With r²SCAN, we obtain for orthorhombic TaMn$_2$B$_4$ (Immm) (remark: without LO-TO splitting) a highest Γ-point phonon frequency of 807 cm-1.